First-principles data

crystal; space group; case; theory; remark; result
(010)-oriented C3NbTa2 surface; Immm, #71; 4.4 Å film; DFT-PBE; -; work function 3.46 eV
Cu2Li3O4; C2/m, #12; neutral nitrogen at an interstitial site, 27-atom cell, from the pure elements; DFT-PBEsol; -; defect formation energy 2.47 eV
Sn2SSe; -; sheet; DFT-r2SCAN; -; calculated band gap 1.29 eV
ClH3K2Na2; I4/mmm, #139; -; DFT-PBEsol; -; "density 1.564 g/cm³; mean distance to the nearest neighbour 2.566 Å; lattice constant a 5.746 Å; lattice constant c 10.46 Å; mean distance from Cl to its 6 nearest neighbours 2.853 Å; mean distance from H to its 6 nearest neighbours 2.768 Å"
CoFeNi; P3m1, #156; neutral vacant iron site, 27-atom cell, from the pure elements; MACE-MPA-0 (machine-learned potential); -; defect formation energy 1.55 eV
CuNi; -; (11-20) film, about 7 Å thick ({110} on the underlying cubic axes), with Pt for the outermost Cu; DFT-PBEsol; -; "density of states within about 0.2 eV of the Fermi level 1.304 states/eV per atom; spin polarisation near the Fermi level -66.65 %; largest spin moment on one atom 0.720 μB"
ordered Sc0.5In0.5N; Pmm2, #25; neutral indium-on-scandium antisite (site 3 of 3), 24-atom cell, from the pure elements; MACE-MPA-0 (machine-learned potential); -; defect formation energy 4.48 eV
(100)-oriented FeLaSi surface; P4/nmm, #129; 8.1 Å film; DFT-PBEsol; -; density of states within about 0.2 eV of the Fermi level 1.281 states/eV per atom
(010)-oriented CoNiPt surface; Imm2, #44; 7.2 Å film; DFT-PBEsol; -; net moment 1.02 μB/atom
Li3Te3Tl; Pm-3m, #221; -; DFT-PBEsol; -; bulk modulus 31 GPa
half-Heusler TaFeSb; F-43m; (110) surface, 4.2 Å film; DFT-r2SCAN; -; "mean distance to the nearest neighbour 2.374 Å; distance between the film's outermost nuclei 2.613 Å; shortest distance between two atoms 2.257 Å"
Nb4W2Ta3Mo; Amm2; -; DFT-r2SCAN; -; energy of formation -0.05 eV/atom
(100)-oriented ordered Ba0.8Sr0.2 surface; I4/m, #87; 16.2 Å film; DFT-PBEsol; -; density of states within about 0.2 eV of the Fermi level 1.288 states/eV per atom
Al2N3Ru; Pmmn, #59; -; DFT (LDA); -; density of states within about 0.4 eV of the Fermi level 0.319 states/eV per atom
KBr; R-3m; S substituting for Br, under -2.4% of biaxial strain in the (111) plane, 1 in 16; TPSS; doubtful: the cell isn't fully relaxed; "net spin moment of the cell 0.999 μB; largest spin moment on one atom 0.500 μB"
(110)-oriented IrNbTa2 surface; Fm-3m, #225; 6.8 Å film; DFT-PBEsol; -; surface energy 2.87 J/m2